Calculated properties

| crystal | symmetry | theory | remark | result |
|---|---|---|---|---|
| Ir4Ni | No. 71 | r²SCAN | the magnetic order is undecided | maximum magnetic moment on an individual atom 0.39 μB; spontaneous magnetization 0.00 T; absolute DOS spin polarization at E_F 0.0 %; energy of the lowest non-ferromagnetic order relative to the ferromagnetic state -3 meV per magnetic atom |
| Th2UO6 | Immm | r²SCAN | - | maximum magnetic moment on an individual atom 1.70 μB; spontaneous magnetization 0.00 T |
| Pb2V5O8(PO4)3 | P1 | r2SCAN+U | the magnetic order is undecided | maximum magnetic moment on an individual atom 0.74 μB; spontaneous magnetization 0.00 T; energy of the lowest non-ferromagnetic order relative to the ferromagnetic state -1 meV per magnetic atom |
| WMnCdI7 | No. 12 | r2SCAN+U+rVV10 | the magnetic order is undecided | maximum magnetic moment on an individual atom 4.61 μB; spontaneous magnetization 0.00 T; energy of the lowest non-ferromagnetic order relative to the ferromagnetic state -79 meV per magnetic atom |
| CuMnSeI | P4/nmm | r²SCAN | - | maximum magnetic moment on an individual atom 4.07 μB; spontaneous magnetization 0.00 T; energy of the lowest non-ferromagnetic order relative to the ferromagnetic state -428.6 meV per magnetic atom |
| Sr2CrO3 | Immm | r2SCAN+U+rVV10 | - | maximum magnetic moment on an individual atom 2.77 μB; spontaneous magnetization 0.00 T; energy of the lowest non-ferromagnetic order relative to the ferromagnetic state -223 meV per magnetic atom |
| ZnCoSe2 | P3m1 | r²SCAN | - | maximum magnetic moment on an individual atom 2.34 μB; spontaneous magnetization 0.00 T; energy of the lowest non-ferromagnetic order relative to the ferromagnetic state -107 meV per magnetic atom |
| Ti3NTe | No. 63 | r²SCAN | - | maximum magnetic moment on an individual atom 0.08 μB; spontaneous magnetization 0.05 T; absolute DOS spin polarization at E_F 15 %; energy of the lowest non-ferromagnetic order relative to the ferromagnetic state 0.0 meV per magnetic atom |